{"compound": "(V_O + 2H) defect near the interface of Al₂O₃ with the GaN(0001) substrate", "system": "a-Al₂O₃/GaN(0001) Ga-face, interface 1, 0.8 Å into the a-Al₂O₃", "method": "HSE06", "remark": "one site in one model; a lower structure may be missing; includes a wider rearrangement of the stack; not checked against measurements", "binding energy (positive if bound) relative to 2 separate atoms of interstitial H 5.1 Å into the amorphous Al2O3 (Fermi level at mid-gap of GaN) [eV]": -1.79}